Compound & Space group & System & Functional & Result \\
\hline
tetragonal BiLa4S7 & P-4m2 & at 1 GPa & r2SCAN+SOC & electronic DOS in a window of about ±0.4 eV centered on the Fermi energy 0.219 states/eV per atom \\
rhombohedral Ca3PdPt2Sr & R3m & R3m order with 25% unlike pairs & r2SCAN+SOC & electronic DOS in a window of about ±0.4 eV centered on the Fermi energy 0.312 states/eV per atom \\
Ti3RuCoCu & I4/mmm & +1.5% biaxial strain in the (001) plane, other dimensions held & DFT (PBEsol) & electronic DOS in a window of about ±0.4 eV centered on the Fermi energy 0.945 states/eV per atom; spin polarization near the Fermi level 10.99 %; maximum local spin moment 0.733 Bohr magnetons; strain-induced change in total energy 6.658 meV per atom; average in-plane stress (σ_xx + σ_yy)/2 (tensile > 0) 5.463 GPa \\
trigonal AgCo8Nb3 & P3m1 & at 12 GPa & DFT (PBEsol) & electronic DOS in a window of about ±0.4 eV centered on the Fermi energy 1.213 states/eV per atom; spin polarization near the Fermi level -5.65 %; maximum local spin moment 0.475 Bohr magnetons \\